DFT-r2SCAN run on Ta2Nb (space group Cmme) finished: theoretical density = 13.95 g/cm3, energy relative to competing phases = 6 meV/atom, cohesive energy = 7.45 eV atom⁻¹, electronic density of states at the Fermi level N(EF) = 1.30 per eV per atom